Q: What does Boltzmann equation in r2SCAN+rVV10, with P's mass set to 75 give for SnIn$_{2}$ZnP$_{4}$ (I$\bar{4}$2m) (temperature: 300, mass of: P, mass: 75.0)?
A: The κ$_{l}$,avg (300 K, BTE, r2SCAN, mass of one element modified) is 22.12 W m-1 K-1, the lattice thermal conductivity along the most conductive direction at 300 K (BTE, r2SCAN, atomic mass of one element changed) is 22.21 W m-1 K-1, the lattice thermal conductivity along the least conductive direction at 300 K (BTE, r2SCAN, one element's atomic mass modified) is 22.07 W m-1 K-1, the ratio of κ$_{ph}$ along the most conductive direction to that along the least conductive at 300 K with one element assigned a different mass (Boltzmann transport, r²SCAN meta-GGA) is 1.01, the κ$_{lat}$ (avg., isotopically pure, 300 K, r2SCAN-BTE, mass of one element modified) is 22.39 W m-1 K-1 and the average frequency-normalised phonon broadening at 300 K from Boltzmann transport in r2SCAN with a modified mass for one element is 0.94 %.

Q: What does Boltzmann equation in r2SCAN, with Li's mass set to 72 give for lithium aluminum diselenide (Pna2$_{1}$) (temperature: 300, mass of: Li, mass: 72.0)?
A: The κ$_{l}$,avg (300 K, BTE, r2SCAN, mass of one element modified) is 3.89 W m-1 K-1, the lattice thermal conductivity along the most conductive direction at 300 K (BTE, r2SCAN, atomic mass of one element changed) is 4.06 W m-1 K-1, the lattice thermal conductivity along the least conductive direction at 300 K (BTE, r2SCAN, one element's atomic mass modified) is 3.73 W m-1 K-1, the ratio of κ$_{ph}$ along the most conductive direction to that along the least conductive at 300 K with one element assigned a different mass (Boltzmann transport, r²SCAN meta-GGA) is 1.09, the κ$_{lat}$ (avg., isotopically pure, 300 K, r2SCAN-BTE, mass of one element modified) is 3.96 W m-1 K-1 and the average frequency-normalised phonon broadening at 300 K from Boltzmann transport in r2SCAN with a modified mass for one element is 1.70 %.

Q: What does Boltzmann equation in r2SCAN, with Hg's mass set to 65.4 give for MgHg3Te4 (P-43m) (temperature: 300, mass of: Hg, mass: 65.4)?
A: The κ$_{l}$,avg (300 K, BTE, r2SCAN, mass of one element modified) is 1.10 W m-1 K-1, the lattice thermal conductivity along the most conductive direction at 300 K (BTE, r2SCAN, atomic mass of one element changed) is 1.10 W m-1 K-1, the lattice thermal conductivity along the least conductive direction at 300 K (BTE, r2SCAN, one element's atomic mass modified) is 1.10 W m-1 K-1, the ratio of κ$_{ph}$ along the most conductive direction to that along the least conductive at 300 K with one element assigned a different mass (Boltzmann transport, r²SCAN meta-GGA) is 1.00, the κ$_{lat}$ (avg., isotopically pure, 300 K, r2SCAN-BTE, mass of one element modified) is 1.11 W m-1 K-1 and the average frequency-normalised phonon broadening at 300 K from Boltzmann transport in r2SCAN with a modified mass for one element is 5.52 %.

Task: estimate the Boltzmann equation in r2SCAN, with Er's mass set to 45 result for ErInO3 (P63cm) (temperature: 300, mass of: Er, mass: 45.0).
Answer: κ$_{l}$,avg (300 K, BTE, r2SCAN, mass of one element modified) 12.46 W m-1 K-1, lattice thermal conductivity along the most conductive direction at 300 K (BTE, r2SCAN, atomic mass of one element changed) 12.72 W m-1 K-1, lattice thermal conductivity along the least conductive direction at 300 K (BTE, r2SCAN, one element's atomic mass modified) 12.33 W m-1 K-1, ratio of κ$_{ph}$ along the most conductive direction to that along the least conductive at 300 K with one element assigned a different mass (Boltzmann transport, r²SCAN meta-GGA) 1.03, κ$_{lat}$ (avg., isotopically pure, 300 K, r2SCAN-BTE, mass of one element modified) 12.48 W m-1 K-1 and average frequency-normalised phonon broadening at 300 K from Boltzmann transport in r2SCAN with a modified mass for one element 1.52 %

Task: estimate the Boltzmann equation in r2SCAN+rVV10, with Mg's mass set to 65.4 result for Cd$_{2}$Mg$_{2}$TeSe$_{3}$ (C2) (temperature: 300, mass of: Mg, mass: 65.4).
Answer: κ$_{l}$,avg (300 K, BTE, r2SCAN, mass of one element modified) 4.45 W m-1 K-1, lattice thermal conductivity along the most conductive direction at 300 K (BTE, r2SCAN, atomic mass of one element changed) 4.70 W m-1 K-1, lattice thermal conductivity along the least conductive direction at 300 K (BTE, r2SCAN, one element's atomic mass modified) 4.31 W m-1 K-1, ratio of κ$_{ph}$ along the most conductive direction to that along the least conductive at 300 K with one element assigned a different mass (Boltzmann transport, r²SCAN meta-GGA) 1.09, κ$_{lat}$ (avg., isotopically pure, 300 K, r2SCAN-BTE, mass of one element modified) 4.52 W m-1 K-1 and average frequency-normalised phonon broadening at 300 K from Boltzmann transport in r2SCAN with a modified mass for one element 1.69 %

Task: estimate the Boltzmann equation in r2SCAN+rVV10, with Sc's mass set to 300 result for Sc$_{4}$C$_{3}$ (I$\bar{4}$3d) (temperature: 300, mass of: Sc, mass: 300.0).
Answer: κ$_{l}$,avg (300 K, BTE, r2SCAN, mass of one element modified) 9.63 W m-1 K-1, lattice thermal conductivity along the most conductive direction at 300 K (BTE, r2SCAN, atomic mass of one element changed) 9.63 W m-1 K-1, lattice thermal conductivity along the least conductive direction at 300 K (BTE, r2SCAN, one element's atomic mass modified) 9.63 W m-1 K-1, ratio of κ$_{ph}$ along the most conductive direction to that along the least conductive at 300 K with one element assigned a different mass (Boltzmann transport, r²SCAN meta-GGA) 1.00, κ$_{lat}$ (avg., isotopically pure, 300 K, r2SCAN-BTE, mass of one element modified) 9.68 W m-1 K-1 and average frequency-normalised phonon broadening at 300 K from Boltzmann transport in r2SCAN with a modified mass for one element 1.03 %

Task: estimate the Boltzmann equation in r2SCAN+rVV10, with Be's mass set to 65.4 result for GaBe$_{2}$CuTe$_{4}$ (I$\bar{4}$2m) (temperature: 300, mass of: Be, mass: 65.4).
Answer: κ$_{l}$,avg (300 K, BTE, r2SCAN, mass of one element modified) 17.32 W m-1 K-1, lattice thermal conductivity along the most conductive direction at 300 K (BTE, r2SCAN, atomic mass of one element changed) 18.05 W m-1 K-1, lattice thermal conductivity along the least conductive direction at 300 K (BTE, r2SCAN, one element's atomic mass modified) 15.86 W m-1 K-1, ratio of κ$_{ph}$ along the most conductive direction to that along the least conductive at 300 K with one element assigned a different mass (Boltzmann transport, r²SCAN meta-GGA) 1.14, κ$_{lat}$ (avg., isotopically pure, 300 K, r2SCAN-BTE, mass of one element modified) 17.92 W m-1 K-1 and average frequency-normalised phonon broadening at 300 K from Boltzmann transport in r2SCAN with a modified mass for one element 0.57 %

Q: What does Boltzmann equation in r2SCAN+rVV10, with Zn's mass set to 112.4 give for ZnCdTeSe (R3m) (temperature: 300, mass of: Zn, mass: 112.4)?
A: The κ$_{l}$,avg (300 K, BTE, r2SCAN, mass of one element modified) is 6.91 W m-1 K-1, the lattice thermal conductivity along the most conductive direction at 300 K (BTE, r2SCAN, atomic mass of one element changed) is 7.01 W m-1 K-1, the lattice thermal conductivity along the least conductive direction at 300 K (BTE, r2SCAN, one element's atomic mass modified) is 6.71 W m-1 K-1, the ratio of κ$_{ph}$ along the most conductive direction to that along the least conductive at 300 K with one element assigned a different mass (Boltzmann transport, r²SCAN meta-GGA) is 1.04, the κ$_{lat}$ (avg., isotopically pure, 300 K, r2SCAN-BTE, mass of one element modified) is 7.04 W m-1 K-1 and the average frequency-normalised phonon broadening at 300 K from Boltzmann transport in r2SCAN with a modified mass for one element is 2.16 %.